DFT results

With rVV10, we obtain for BaSrGe₄P₄ (space group #10) a bulk modulus of 44 GPa. Calculations on Ti₂RuZn (space group #123) with rev-vdW-DF2 yield a bulk modulus of 161 GPa. Calculations on CrNb (space group #221) with GGA-PBEsol yield a bulk modulus of 222 GPa. With r2SCAN+D3(BJ), we obtain for TlInH₂S₂ (space group #2) a bulk modulus of 12 GPa. Calculations on HfZr₄ (space group #87) with PET-OMat-S (machine-learned potential) yield a bulk modulus of 85 GPa. With MACE-MPA-0 (machine-learned potential), we obtain for Ag2Ga3 (space group P-3m1) a bulk modulus of 58 GPa. Calculations on Hf6NiPt (space group Pm-3) with HSE yield a bulk modulus of 135 GPa. Calculations on Sc2N (space group P-3m1) with GGA-PBEsol yield a bulk modulus of 101 GPa.